Computed values

According to PBE+D3(BJ), a 2D sheet of In2GaSe4 (two layers, turned 180°, Se over In) has a cell parameter a of 4.089 angstrom, an average nearest-neighbor distance ⟨dNN⟩ of 2.582 angstrom, a vertical height h between the lowest and highest atoms of 23.48 angstrom and a centre-to-centre interlayer spacing of 13.21 angstrom.

At the PBEsol level, TiPdCdZn (space group Pmm2) shows a cell parameter a of 2.991 angstrom, a lattice parameter b of 4.588 angstrom, a lattice parameter c of 4.658 angstrom, a mass density of 8.624 g/cm³, an average nearest-neighbor distance ⟨dNN⟩ of 2.713 angstrom and an average distance d_avg from Ti to the 12 nearest atoms of 2.839 angstrom.

At the rev-vdW-DF2 level, a 2D sheet of WS2 (two layers, turned 180°, S over S) shows a CBM depth below vacuum of 4.07 eV.

According to HSE03, a 2D sheet of ordered In0.5Ga0.5O has a calculated energy band gap of 1.55 eV.

According to LDA, a 2D sheet of MoSTe (two layers, parallel, Te over a hollow) (remark: doubtful) has an ionization energy of 5.90 eV.

At the PBEsol level, a 2D sheet of TaSTe (two layers, parallel, S over Ta) (remark: doubtful) shows a WF of 4.26 eV.

According to MACE-MPA-0 (machine-learned potential), CoNiSi2Ge2 (space group R-3m) (2 + 2 superlattice) has a stiffness matrix element C44 of 44.29 GPa, a largest normal-mode wavenumber at the simulation cell's Brillouin-zone center of 300.9 cm-1, a Voigt-Reuss-Hill Poisson ratio ν_VRH of 0.349, a polycrystalline P-wave velocity of 5.858 km s⁻¹, a polycrystalline transverse sound velocity of 2.822 km s⁻¹ and an elastic Debye temperature θD of 388.6 K.

At the HSEsol level, HfTiO4 (space group I-4m2) (1 + 1 superlattice) shows a calculated energy band gap of 3.74 eV. In the lab, HfTiO4 (orthorhombic, Pbcn) shows an optical gap of 3.42 eV (film, annealed, indirect allowed transition, XPS Hf:Ti 0.38:0.62, optical absorption).

At the PBE0@PBE level, wurtzite GaN (space group P63mc) shows a calculated energy band gap of 3.86 eV. As measured, GaN (P63mc) has a band gap of 3.5 eV (wurtzite, 300 K).

According to rev-vdW-DF2, ordered Sn0.5Ge0.5Te0.25S0.25Se0.5 (space group Pm) (2 + 2 superlattice) has a ΔHf of -0.32 eV atom⁻¹.

At the LDA level, ordered MoTe0.5S0.5Se (space group R3m) (1 + 1 superlattice) shows a directionally averaged hole effective mass (harmonic mean) of 0.969 m_e, a polycrystalline shear modulus in the Voigt-Reuss-Hill approximation of 37.09 GPa, a VRH-averaged elastic modulus E of 90.51 GPa, a stiffness matrix element C11 of 191.8 GPa, a stiffness matrix element C12 of 47.46 GPa and a stiffness matrix element C13 of 17.81 GPa.

According to LAK, BaSrZrTiO6 (space group Pmm2) (2 + 2 superlattice) (remark: doubtful) has a directionally averaged hole effective mass (harmonic mean) of 1.467 m_e.

At the PBEsol level, ordered K0.5Li0.5NbO3 (space group R3) shows a me* of 0.97 m_e.

At the LDA level, Pb4C2SnGe (space group P3m1) (1 + 1 superlattice) shows a density of states N(E) averaged over approximately EF ± 0.4 eV of 0.376 states/eV per atom.

According to PBEsol+SOC, Ti2SiPb (space group Pmmm) (remark: doubtful: the cell's symmetry or starting geometry may have kept it from a lower structure) has a density of states N(E) averaged over approximately EF ± 0.4 eV of 0.768 states/eV per atom.

At the LDA level, a 2D sheet of ScBiSe2Te (two layers, parallel, Te over a deeper Se) (remark: doubtful) shows a CBM depth below vacuum of 6.37 eV.